{"compound": "monoclinic Sb₄Se₄TeS", "space_group": "No. 12", "method": "DFT-LDA", "remark": "doubtful: it includes the strain energy of another functional's geometry", "formation energy referenced to the R3̄m phases of Sb₂Se₂Te and Sb₂Se₂S [meV per atom]": 20.38}